compound & symmetry & system & theory & result \\
\hline
GaPt6Mg & P4/mmm, tetragonal & - & LDA & formation energy -0.53 eV/atom \\
RhKSe2 & P-3m1, trigonal & - & HLE17 & theoretical band gap 1.20 eV \\
Hg2At3Br & Cm, monoclinic & - & HSE06+D3(BJ) & theoretical band gap 2.19 eV \\
KRb2CsH4 & P4/mmm, tetragonal & under biaxial strain of -4.5% in the (001) plane, other dimensions fixed & PBEsol & energy relative to the unstrained cell 12.63 meV/atom; mean in-plane stress, positive in tension -1.909 GPa \\